Simulation summary

According to GAM, IrRbSe2 (R-3m, #166) has an electron effective mass m* of 0.31 m_0.

According to DFT (LDA), CdGeSe4Zn (I-4, #82) has an electron effective mass m* of 0.15 m_0.